DFT results

- ScMn₄Ge₆ (I-42m): r2SCAN worst-axis ρ_0λ 87.4 ×10⁻¹⁶ Ω m²
- Li₂Sr₆Cd (Fmmm): r2SCAN worst-axis ρ_0λ 44.9 ×10⁻¹⁶ Ω m²
- Sc₅RhCu₄ (P4/mmm): r2SCAN worst-axis ρ_0λ 14.4 ×10⁻¹⁶ Ω m²
- LaAgSn (P-6m2): r2SCAN worst-axis ρ_0λ 35.7 ×10⁻¹⁶ Ω m²
- Ca₃Ag₂Ga₄ (C2/m): r2SCAN worst-axis ρ_0λ 36.7 ×10⁻¹⁶ Ω m²
- Ce₇Ni₃ (P6₃mc): r2SCAN worst-axis ρ_0λ 38.3 ×10⁻¹⁶ Ω m²
- ordered ScIn₀.₈Al₀.₂ (P4/mmm): r2SCAN worst-axis ρ_0λ 27.1 ×10⁻¹⁶ Ω m²
- Ta3Nb4Sn (P4/mmm): r2SCAN worst-axis ρ_0λ 10.4 ×10⁻¹⁶ Ω m²
- Th₂Hg (I4/mcm): r2SCAN worst-axis ρ_0λ 15.3 ×10⁻¹⁶ Ω m²
- Mo₂Ni₆P₃ (Pmmn): r2SCAN worst-axis ρ_0λ 29.0 ×10⁻¹⁶ Ω m²
- SrSb₂ (Cmm2): r2SCAN+rVV10 worst-axis ρ_0λ 62.8 ×10⁻¹⁶ Ω m²
- Sc7SiS5 (Cmcm): r2SCAN worst-axis ρ_0λ 33.7 ×10⁻¹⁶ Ω m²
- NbCo₆Ga₅ (Cmmm): r2SCAN worst-axis ρ_0λ 58.2 ×10⁻¹⁶ Ω m²
- Sc₃Pd₁₂Sn (P4/mmm): r2SCAN worst-axis ρ_0λ 20.0 ×10⁻¹⁶ Ω m²
- LaScGe₃ (P6₃/mmc): r2SCAN worst-axis ρ_0λ 27.2 ×10⁻¹⁶ Ω m², transport spin polarization P_t -27 %
- VPd₂Pt₄ (C2/m): r2SCAN worst-axis ρ_0λ 13.4 ×10⁻¹⁶ Ω m², transport spin polarization P_t 20 %